Calculated properties

With r2SCAN+rVV10, we obtain for a surface Si atom (bonded to 2 Ge, and to 2 F of the adsorbate; level with the adsorbate-free surface's top heavy atom) beside reacted F2 (split into 2 × F (on Si)) on H:Si₀.₅Ge₀.₅(100)-(2×1) with both atoms of every dimer singly H-terminated (coverage = 0.82/nm2) (remark: one random arrangement of the alloy; other products may be lower) a silicon–germanium bond length of 2.37 Å and a Si–F bond length to the adsorbate of 1.60 Å.